Compound & Symmetry & System & Functional & Remark & Result & observed \\
\hline
TaAsTe & Immm & (001) surface, 12.9 Å film & r²SCAN+SOC & doubtful & electronic density of states near the Fermi level (within about 0.2 eV) 0.579 states/eV per atom & - \\
Pb₃SeSTe & C2/c & - & HSE & - & ρ 7.890 g cm⁻³; mean nearest-neighbour distance 3.038 Å; unit-cell edge length a 7.640 Å; b 13.20 Å; c-axis length 7.640 Å; conventional unit cell angle β 110.0 deg & - \\
ordered HgGeP₁.₅As₀.₅ & C2 & S substitutional on P (site 2 of 2), 1 in 12 & HSE & doubtful & substitution energy E_sub 0.41 eV & - \\
MgCd3Se3Te & P3m1 & (11-20) surface, 10.9 Å film & HSE & - & mean nearest-neighbour distance 2.620 Å; extent of the slab's atomic coordinates along the surface normal 9.719 Å; shortest interatomic distance 2.506 Å & - \\
CsAuSe₃ & C2/c & - & LDA & - & calculated band gap Eg 1.28 eV & - \\
WAlO₄ & C2/m & - & DD-RSH-CAM & - & calculated largest Eg near the Fermi energy 3.042 eV; calculated HOMO-LUMO gap 3.042 eV & - \\
HgZnSSe & Pm & (010) surface, 14.1 Å film & HSE & - & calculated band gap Eg 1.78 eV & - \\
Sc₂FeAg & P4/mmm & - & LDA & - & compression modulus 114 GPa & - \\
W₂Mo₂Co & Cm & - & HSE & - & net spin moment 0.48 μ_B/atom & - \\
Fr₃IrF₆ & Fm3̄m & - & r²SCAN+D3(BJ) & - & calculated largest Eg near the Fermi energy 2.752 eV; calculated HOMO-LUMO gap 2.752 eV & - \\
Rh2AgSe4 & I41/amd & - & TM & - & electronic density of states near the Fermi level (within about 0.4 eV) 0.505 states/eV per atom & - \\
VW₂TaS₈ & P3m1 & neutral O interstitial defect, 36-atom cell & PBEsol+DMFT & - & highest long-lived on-site d-electron moment in the paramagnetic (PM) phase 0.580 μB; largest instantaneous d-shell moment m_inst 1.847 μB & - \\
Sc₂SiTe & R3̄m & (101̄0) surface plane, 3.4 Å film & GGA-PBEsol & - & γ_surf 1.36 J m-2 & - \\
ordered GaP₀.₆As₀.₄ & Cm & - & MACE-MPA-0 (machine-learned potential) & without LO-TO splitting & ω_max(Γ) 351 1/cm & - \\
HfV₃C₄ & R3̄m & - & GGA-PBEsol & - & volume per atom 9.6 Å^3/atom & - \\
TlGaF₆ & R3̄ & neutral Ga vacancy, 32-atom cell & GGA-PBEsol & - & net magnetic moment of the simulation cell (spin only) 3 μB; maximum site-projected spin moment 0.489 μB & - \\
V₂CS₂ & P3̄m1 & - & r²SCAN+D3(BJ) & - & formation energy from the elements -0.94 eV atom⁻¹ & - \\
GaB₂As₃ & Cm & - & GGA-PBEsol & doubtful: it relaxed to a cell whose proportions differ from the given one's by over 8% & volume per atom 16.2 Å^3/atom & - \\
MgZn2Te3 & Cc & (010) surface, 19.8 Å film & GGA-PBEsol & - & conduction band minimum below the vacuum level 3.54 eV & - \\
Sc₄PtAu₃ & Pmmm & neutral Au vacancy (8-fold site), 32-atom cell, from the pure elements & HSE & doubtful: it includes the strain energy of another functional's geometry & formation energy E_f 1.86 eV & - \\
Cu₂SiS₃ & Fdd2 & I substitutional on S (site 3 of 3), 1 in 12 & HSE12 & - & calculated largest Eg near the Fermi energy 1.284 eV; calculated HOMO-LUMO gap 1.284 eV; net magnetic moment of the simulation cell (spin only) 1 μB; maximum site-projected spin moment 0.175 μB & undoped Cu2SiS3 (phase not stated): band gap = 2.56 eV \\
ordered Mg₀.₃₇₅Cd₀.₆₂₅Se & Pm & neutral Se vacancy (site 2 of 6), 32-atom cell & MN15 & - & calculated largest Eg near the Fermi energy 3.836 eV; calculated HOMO-LUMO gap 3.836 eV & - \\
Rh₄NiZn & C2/m & (010) surface plane, 7.9 Å film & r²SCAN & - & electronic density of states near the Fermi level (within about 0.2 eV) 1.551 states/eV per atom & - \\
B2 ScCo & - & Ti substitutional on Sc, 1 in 16 & r²SCAN & doubtful: the moment doesn't fit the electron count, so bands are partly filled on this k-mesh & calculated HOMO-LUMO gap 0.000 eV & - \\
Na3NbSe4 & I-43m & neutral Nb-on-Na antisite, 32-atom cell & DD-r²SCANH & doubtful & calculated largest Eg near the Fermi energy 0.669 eV & - \\
BaSr₂Zn & C2/m & neutral Zn vacancy, 32-atom cell & HSE & - & electronic density of states near the Fermi level (within about 0.4 eV) 0.894 states/eV per atom & - \\
RhPt8Al2 & C2/m & - & r²SCAN & - & formation energy from the elements -0.49 eV atom⁻¹ & - \\
theta-TaN & P-6m2 & As substituting for Ta, 1 in 18 & BEEF-vdW & doubtful: it includes the strain energy of another functional's geometry & substitution energy E_sub 4.88 eV & - \\
NbW₂Ge₂Si₄ & Fmm2 & Mn substitutional on Nb, 1 in 4 & HSE & - & electronic density of states near the Fermi level (within about 0.4 eV) 0.146 states/eV per atom & - \\
CaCu₂P₂ & P4/nmm & (100) surface plane, 7.9 Å film & GGA-PBEsol & - & E_vac − EF 4.24 eV & - \\
ordered YTe₀.₅Se₀.₅ & P4mm & (110) surface plane, 14.5 Å film & WC & - & electronic density of states near the Fermi level (within about 0.2 eV) 0.522 states/eV per atom & - \\
La₄Pt₃Ag & Pmm2 & Mg substitutional on Ag, 1 in 4 & r²SCAN & - & substitution energy E_sub 0.78 eV & - \\